Calculated properties

Q: What does transition-state theory on r2SCAN+rVV10 give for the reaction Ti-O + H2 → Ti-H + H-O of one molecule with one Ti-O bond in amorphous-phase TiO2 (at one representative 2.22 Å Ti–O bond, attacked Ti coordinated by 6 O, leaving O by 4 Ti at 101°, 109° and 141° to that bond) (remark: not checked against measurements; a learned potential made the glass; other bonds change too; the search is unsure in glasses with a metal; reducing the cations instead may be far more favourable; includes a lasting rearrangement of the glass; no tunnelling or back reaction)?
A: The common logarithm of the rate per bond in s⁻¹ at sorption equilibrium with 1 bar of gas at 400 °C is -9.3 and the common logarithm of the rate per bond in s⁻¹ at sorption equilibrium with 1 bar of gas at 900 °C is -2.7.

Task: estimate the r2SCAN+rVV10 result for wurtzite AlN with Mg on 8.33% of the cation sites and O on 8.33% of the anion sites (stress-free, one quasi-random Al44Mg4N44O4 cell) (remark: this method missed its lab check).
Answer: squared thickness-mode coupling factor k_t² 8.2 %

Task: estimate the rev-vdW-DF2//r2SCAN+rVV10 result for the etch step *WO2 + *F → WO2F(g) (the W is an adatom, and takes F from the terrace) on W(110) with 8.0 F per nm² on its terrace (1.13 nm² cell) (remark: not checked against measurements; a higher saddle may lie on the way).
Answer: activation barrier 0.95 eV and backward barrier from the adsorbed product state 0.98 eV

Q: What does ωB97X-D3(BJ) give for the gas-phase ligand exchange CrO2Cl2 + Zn(C2H5)2 → CrO2(C2H5)Cl + Zn(C2H5)Cl?
A: The internuclear separation of the reacting Cr–Cl bond in the first reactant is 2.11 Å, the first-reactant Mayer bond order for the Cr–Cl bond that undergoes reaction is 1.05, the Hirshfeld partial charge on the Cr atom of the first reactant is 0.70 e, the second reactant's reacting Zn–C bond length is 1.96 Å, the Mayer bond index for the Zn-C bond that reacts in the second reactant is 0.97 and the zinc partial charge in reactant 2 (Hirshfeld scheme) is 0.48 e.